Computed values

BaSrTiRuO6 [F-43m]; PBEsol+SOC; density of electronic states g(E) within roughly 0.4 eV on either side of the Fermi level 0.311 states/eV per atom; largest local spin magnetic moment μ_spin 1.298 Bohr magnetons; largest magnitude of the atomic orbital moment μL 0.020 Bohr magnetons